Computed values

amorphous Si3N4 with 4.3×10¹⁴ cm⁻² NH2 and 4.3×10¹⁴ cm⁻² NH, bis(ethylcyclopentadienyl)ruthenium adsorbed on a full inhibitor layer of pivalic acid (bound by tBuCOOH + NH2* → C5H9O2* + NH3; 3.4 per nm²), less one molecule per cell,, 1.16 nm² periodic slab model by rev-vdW-DF2//r2SCAN+rVV10 (remark: not checked against measurements; one patch of a glass that a learned potential made; the slab has a lower form) → adsorption energy for molecular (undissociated) adsorption, negative if favorable -0.74 eV
homogeneous gas-phase silylation step InF3 + Si2H6 → In(SiH3)F2 + SiH3F by transition-state theory with Eckart tunneling on CCSD(T)//ωB97X-D3(BJ) (remark: not checked against measurements; its basis overbinds saddles with such heavy atoms, so the barrier is probably too low) → log10 of the high-pressure-limit rate constant (cm³ molecule⁻¹ s⁻¹) at 100 °C -17.0, log10 of the high-pressure-limit rate constant (cm³ molecule⁻¹ s⁻¹) at 200 °C -16.4, log10 of the high-pressure-limit rate constant (cm³ molecule⁻¹ s⁻¹) at 300 °C -16.1, log10 of the high-pressure-limit rate constant (cm³ molecule⁻¹ s⁻¹) at 400 °C -15.8
*SiHCl3 → *SiCl3 + *H on the Ni/Si-terminated NiSi(111) facet by r2SCAN+rVV10//rev-vdW-DF2 (remark: the same calculation in rev-vdW-DF2 missed its lab check) → activation barrier relative to the adsorbed reactant 0.28 eV, ETS − E(gas-phase reactant) -0.15 eV
dissociation step *CCC → *C2 + *C on the Si-terminated (111) facet of NiSi2 by r2SCAN+rVV10//rev-vdW-DF2 (remark: the same calculation in rev-vdW-DF2 missed its lab check; the surface itself rearranges) → activation barrier relative to the adsorbed reactant 1.79 eV
an isolated pair of neutral Ar and Ca atoms, lowest electronic state found, positive if the Ca end is positive by scalar-relativistic r2SCAN → dipole moment at a separation of 3 Å -2.38 D, dipole moment at a separation of 3.25 Å -1.86 D, dipole moment at a separation of 3.5 Å -1.36 D, dipole moment at a separation of 3.75 Å -0.94 D, dipole moment at a separation of 4 Å -0.61 D
gas-phase dissociative electron attachment e⁻ + SnH3Et → SnH3 + C2H5⁻ by CCSD(T)//ωB97X-D3(BJ) (remark: not checked against measurements) → thermochemical threshold at 0 K 2.99 eV
scandium-doped wurtzite AlN (27.1% of cation sites), (0001) film, biaxial strain ε = +1%, one quasi-random cation arrangement in an Al35Sc13N48 cell by r2SCAN+rVV10 (remark: this method missed its lab check) → optical dielectric constant normal to the c-axis 4.85, extraordinary component of the high-frequency dielectric tensor, E ∥ c 5.08
a 5-atom Pd cluster on hydroxylated α-Al2O3(0001), with 15.3 bridging OH per nm², lowest form found, unreacted with the surface by GGA-PBEsol (remark: the same calculation in r2SCAN+rVV10 missed its lab check) → −E_form per atom of the adsorbed cluster, relative to isolated adatoms (positive = stable) 1.17 eV, ΔE per atom relative to bulk metal 1.94 eV, average binding energy per atom of the supported cluster, free-atom reference (positive = bound) 2.50 eV, fragmentation energy, N → 3 + 2 atoms, both fragments adsorbed 3.48 eV